Computed values

orthorhombic ordered Zr₀.₅Ti₀.₅S₂ (Imma) by DFT-PBEsol => largest normal-mode wavenumber at the simulation cell's Brillouin-zone center 354.9 cm^-1
tetragonal MgTiCu₄In₂ (P4/mmm) by DFT-PBEsol => bulk resistivity at room temperature 19 μΩ·cm
trigonal TiMo₃CN₃ (P3m1) by DFT-PBEsol => elastic stiffness constant C44 255.8 GPa, Voigt-Reuss-Hill Poisson ratio ν_VRH 0.216, vL (polycrystal) 9.107 km/s, transverse wave speed cT in a polycrystalline solid 5.483 km/s, ΘD (elastic) 843.2 K
sinoite (disilicon dinitride oxide), -3% equibiaxial strain in (010) by DFT (r2SCAN) => calculated lowest direct bandgap 6.136 eV
monoclinic NaNiTiS₄ (Cm), P = 2.5 GPa by optB86b-vdW => density of states within about 0.2 eV of the Fermi energy 0.492 states/eV per atom
InSn (P4/mmm), -1% uniaxial strain along [100] by SevenNet-0 (machine-learned potential) => strain energy 0.109 meV/atom, axial stress under uniaxial loading (tensile positive) -0.123 GPa
monoclinic ordered Sn₀.₁₂₅Si₀.₃₇₅Ge₀.₅ (Pm) by DFT-PBEsol (remark: without LO-TO splitting) => top zone-centre optical mode 453 cm^-1
VTiTaO6 (P42nm) by LC-ωPBE => largest on-site spin moment 1.649 μB
hexagonal HfAu₂Al (P6₃/mmc) by vdW-DF2 => density of states within about 0.2 eV of the Fermi energy 0.603 states/eV per atom
trigonal Mg₂CdZn₃O₆ (P3m1), +1.6% equibiaxial strain in (10-10) by hybrid DFT (HSE06) => calculated Eg 2.8 eV
tetragonal WPt₂Ni (I-4m2) by PET-OMat-S (machine-learned potential) => Voigt–Reuss–Hill shear modulus 91.43 GPa, Hill-averaged Young's modulus 245.6 GPa, elastic stiffness constant C11 339.7 GPa, elastic stiffness constant C12 240.4 GPa, elastic stiffness constant C13 207.4 GPa, elastic stiffness constant C33 355.1 GPa
rhombohedral Sc₂InYN₄ (R-3m) by WC => calculated Eg 0.7 eV